Q: What does r²SCAN give for As$_{3}$CuNi$_{4}$Y$_{2}$ (#115)?
A: The EFG V$_{zz}$ (Y) is -1.72 ×10²¹ V/m², the η$_{Q}$(Y) is 0.17, the EFG V$_{zz}$ (Cu) is 0.96 ×10²¹ V/m², the η$_{Q}$(Cu) is 0.00, the Cu quadrupolar coupling magnitude is 5.13 MHz and the maximum copper nuclear quadrupole resonance (NQR) frequency is 2.56 MHz.

Task: estimate the r2SCAN+rVV10 result for KLaMnTe$_{3}$ (#63).
Answer: cell volume per atom 35.4 Å^3/atom

Q: What does r²SCAN give for SrAuGa2Al (Imm2)?
A: The single-crystal elastic constant C11 is 123 GPa, the single-crystal elastic constant C12 is 24.6 GPa, the single-crystal elastic constant C13 is 58.2 GPa, the single-crystal elastic constant C22 is 123 GPa, the single-crystal elastic constant C23 is 58.8 GPa and the single-crystal elastic constant C33 is 121 GPa.

Q: What does r²SCAN give for Mg$_{5}$PdRh$_{4}$ (#123)?
A: The Rh 4d orbital occupancy per atom is 8.9, the centroid of the occupied Rh 4d PDOS (E$_{F}$ = 0) is -1.74 eV, the Pd 4d orbital occupancy per atom is 9.7 and the centroid of the occupied Pd 4d PDOS (E$_{F}$ = 0) is -3.04 eV.

Task: estimate the r2SCAN+U result for Ba$_{3}$FeO$_{9}$Sb$_{2}$ (#12).
Answer: E$_{f}$ -2.39 eV/atom

Task: estimate the r²SCAN result for DyLiSn (#186).
Answer: Drude plasma frequency 1.79 eV, Fermi velocity v$_{F}$ (rms) 3.93 ×10⁵ m/s, product of resistivity and mean free path 64.6 ×10⁻¹⁶ Ω m², minimum plasma frequency 1.61 eV, ω$_{p}$,max 1.88 eV and resistivity–mean free path product along the best axis 61.4 ×10⁻¹⁶ Ω m²

Task: estimate the r²SCAN result for Mg$_{3}$Rh$_{2}$Zr (#38).
Answer: Drude plasma frequency 1.89 eV, Fermi velocity v$_{F}$ (rms) 2.63 ×10⁵ m/s, product of resistivity and mean free path 38.9 ×10⁻¹⁶ Ω m², minimum plasma frequency 1.72 eV, ω$_{p}$,max 2.15 eV and resistivity–mean free path product along the best axis 32.0 ×10⁻¹⁶ Ω m²

Task: estimate the r2SCAN+rVV10 result for PdSe$_{2}$ (#64) (remark: elastically unstable).
Answer: density 6.93 g/cm3
In experiments on PdSe2 (distorted pyrite-type orthorhombic, Pbca), the density is 6.77 g/cm³.

Q: What does r²SCAN give for MgCrB4 (Pbam)?
A: The distance to the convex hull is 0.0 meV atom⁻¹, the cohesion energy is 5.28 eV/atom and the density is 3.67 g/cm3.

Task: estimate the r²SCAN result for Se$_{3}$Ti$_{8}$ (#12) (remark: metallic, and in good metals electrons carry most of the heat).
Answer: bulk modulus divided by modulus of rigidity 1.76, longitudinal wave speed c$_{L}$ 6.22 km/s, transverse sound velocity 3.53 km/s, mean sound velocity v$_{m}$ 3.93 km/s, Debye temperature T$_{D}$ 458 K and κ$_{ph}$,min 1.1 W m⁻¹ K⁻¹

Q: What does r2SCAN+rVV10 shifted to the HSE06 gap give for K$_{3}$S$_{6}$Sn$_{2}$U (#12)?
A: The calculated optical absorption onset relative to E$_{g}$ is 0.24 eV, the threshold energy for direct absorption of 10 per micrometer is 2.34 eV, the optical absorption coefficient for vertical transitions at a wavelength of 589 nm is 5.4 per μm and the ideal solar cell efficiency η (thickness L = 0.5 μm, direct absorption) is 21.5 %.

Task: estimate the r2SCAN+U result for B$_{2}$Ba$_{2}$CoO$_{6}$ (#12).
Answer: effective mass of holes in the b direction 2.3 m₀, hole effective mass at 13 degrees from the crystallographic a direction 7.5 m₀ and effective hole mass along a direction tilted 13° from the normal to the a–b plane 35 m₀

Q: What does r²SCAN give for AlMo$_{2}$V$_{3}$ (#123)?
A: The E$_{f}$ is -0.18 eV/atom.

Task: estimate the r²SCAN result for Ti$_{3}$VZn$_{4}$ (#47).
Answer: net spin moment 0.00 Bohr magnetons per atom

Task: estimate the r²SCAN result for Mg$_{3}$Pd$_{12}$Pt (#123).
Answer: average Bader charge of Mg 1.62 e, average Bader charge of Pd -0.39 e and average Bader charge of Pt -0.23 e

Q: What does r2SCAN+U give for double perovskite NiO$_{6}$Sr$_{2}$Te (#12)?
A: The Ni-site μ$_{spin}$ magnitude (incl. SOC) is 1.71 μB.